Task: estimate the r²SCAN result for B1 Ca1 Cu2 Zn2 (space group P4/mmm) (lattice parameters set to CaRu2Zn2B values).
Answer: mean nearest-neighbour distance 2.336 Å and average distance from the Cu site to its 2 nearest neighbors 2.094 Å

Q: What does MACE-MPA-0 (machine-learned potential) give for Al3 B1 N3 Sb1 (space group P3m1)?
A: The formation energy per atom is -0.6 eV per atom.

Task: estimate the r²SCAN result for Ag1 F6 Hf1 K1 (space group P312).
Answer: relative permittivity ε_r (electronic contribution, averaged over directions) 2.051, directionally averaged long-wavelength refractive index 1.432 and refractive index difference n_e − n_o -0.066

Experiment gives GeO2 (P42/mnm) a formation enthalpy of -580.2 kJ/mol, or -2.0045 eV/atom (crII, 298.15 K).
Task: estimate the HSE06 result for rutile GeO2.
Answer: formation energy per atom -1.7 eV per atom

Task: estimate the r²SCAN result for Cd1 Li1 Na1 O4 Ti1 (space group I-4) ((001) plane strained biaxially by +3%, remaining dimensions unchanged).
Answer: mean nearest-neighbour distance 1.980 Å, minimum first-shell distance around Li 2.079 Å and first-shell Li bond distance (max.) 2.079 Å

Q: What does HSE06 give for Ag1 Pd1 Rh1 Ta1 (space group Pmmm)?
A: The incompressibility is 209 GPa.

Q: What does PBEsol give for HgIn4P4Se (space group R3m) (remark: without LO-TO splitting)?
A: The highest phonon wavenumber at q = 0 (without LO–TO splitting) is 323 cm^-1.

Task: estimate the BEEF-vdW result for Cl3 Li2 Tl1 (space group Immm).
Answer: formation energy per atom -1.7 eV per atom